HSE06 run on SrAu4CuGa2 (R-3m), (10-10) surface, 6.3 Å film finished: calculated band gap E_g = 0.00 eV
PBEsol run on PtAu4Ag (Cmc21), (110) surface, 8.4 Å film (remark: doubtful) finished: density of electronic states g(E) within roughly 0.2 eV on either side of the Fermi level = 0.455 states/eV per atom